[DFT (r2SCAN)] La₂Pt₃ZnSi₄ (No. 115): E_form = -1.07 eV/atom
[DFT (r2SCAN)] americium dioxide (No. 225): size of the spin moment per americium atom with spin-orbit interaction included = 4.65 μB, size of the spin moment per oxygen atom with spin-orbit interaction included = 0.14 μB, total spin mag. moment incl. SO coupling = 4.84 μB per formula unit